- ordered Sn0.25Ge0.75O2 in C2/m, under uniaxial strain of +1% in the [001] direction: DFT (PBEsol) mh* (harmonic average over directions) 1.347 m_e
- PbTiSrBaO6 in F-43m: DFT (r2SCAN) mh* (harmonic average over directions) 1.161 m_e